Calculated properties

With HSE06+D3(BJ)//r2SCAN+rVV10, we obtain for monolayer WS2 under 1.5% of biaxial tension (remark: a thin slab's edges, which may be those of its other face) a valence band maximum relative to the vacuum level of -6.06 eV and a conduction band minimum relative to the vacuum level of -4.08 eV.